P₂Se₃ (space group P3̄m1) by vdW-DF3-opt2 => bulk modulus 42 GPa
AuPdSb₂ (space group P3̄m1), under 2 GPa pressure by WC => bulk modulus 113 GPa
CuCo₂NbTi (space group Ama2) by DFT (PBEsol) => bulk modulus 192 GPa
LaLuP2 (space group R-3m) by MACE-MPA-0 (machine-learned potential) => bulk modulus 84 GPa
Al₂Cr₃TaC₂ (space group P3m1) by DFT (PBEsol) => bulk modulus 198 GPa
Cu₂PdIr₃ (space group P4mm) by SevenNet-l3i5 (machine-learned potential) => bulk modulus 189 GPa
CoFe₄Ta₅ (space group P4/mmm) by PET-OMat-S (machine-learned potential) => bulk modulus 207 GPa
Hf₆NO (space group R3̄) by PET-OMat-S (machine-learned potential) => bulk modulus 144 GPa
Ga₂Y₆O (space group Fm3̄m) by MACE-MPA-0 (machine-learned potential) => bulk modulus 63 GPa
La4Zn2Ga (space group R-3m) by HSE06 hybrid DFT => bulk modulus 38 GPa
Al₃Fe₂RhTa₃ (space group P6̄2m), at the lattice parameters of Hf₃RhFe₂Al₃ by r2SCAN meta-GGA => bulk modulus 115 GPa
N (space group P2₁), under 4 GPa pressure by rev-vdW-DF2 => bulk modulus 22 GPa; vs expt.: N (solid) at ambient pressure: bulk modulus = 1.2 GPa
Pd₃Co₈ (space group C2/m) by EAM (force field) => bulk modulus 176 GPa
AuW₂Se₄ (space group Fd3̄m) by PET-OMat-S (machine-learned potential) => bulk modulus 87 GPa
RuBaN₃ (space group Cmcm) by PET-OMAD-S (machine-learned potential) => bulk modulus 81 GPa
V₂ScB₆ (space group P6/mmm) by HSE06 hybrid DFT => bulk modulus 268 GPa
Bi₂AuPt (space group P3̄m1) by DFT-LDA => bulk modulus 106 GPa
Ir₃MoZr₄ (space group I4/mmm) by PET-OMat-S (machine-learned potential) => bulk modulus 183 GPa
In₆Zr (space group Fm3̄m) by PET-MAD-S 1.6 (machine-learned potential) => bulk modulus 50 GPa
Ir₂CoCr₁₃ (space group P4/mmm), at the lattice parameters of Fe₁₃CoIr₂ by MACE-MPA-0 (machine-learned potential) => bulk modulus 165 GPa
TlInF₆ (space group R3̄), at the lattice parameters of BiTlF₆ by r2SCAN meta-GGA => bulk modulus 10 GPa
CrPt6Cu (space group Fm-3m) by PET-OMat-S (machine-learned potential) => bulk modulus 211 GPa
AlGaIn₆N₈ (space group P3m1) by GFN1-xTB (tight binding) => bulk modulus 82 GPa
Hf₄Te₅S (space group C2/m) by PET-MAD-S 1.6 (machine-learned potential) => bulk modulus 52 GPa
HgCd₃SeTe₃ (space group P3m1) by PET-OMat-S (machine-learned potential) => bulk modulus 36 GPa
FeRu₂Co (space group P4/mmm) by PET-OMat-S (machine-learned potential) => bulk modulus 192 GPa
HgZnMg₂Te₄ (space group Aem2) by PET-MAD-S 1.6 (machine-learned potential) => bulk modulus 39 GPa
antifluorite Li₂Te by MACE-MPA-0 (machine-learned potential) => bulk modulus 25 GPa
Hg₄BeSe₅ (space group I4̄) by PET-OMat-S (machine-learned potential) => bulk modulus 46 GPa
AlZn₂Y (space group P6₃/mmc) by HSE06 hybrid DFT => bulk modulus 74 GPa
AuW₄GeC₂ (space group P6̄m2), at the lattice parameters of Cr₄AuGeC₂ by r2SCAN meta-GGA => bulk modulus 484 GPa
Co₄VTi₃ (space group P4/mmm) by MACE-MPA-0 (machine-learned potential) => bulk modulus 163 GPa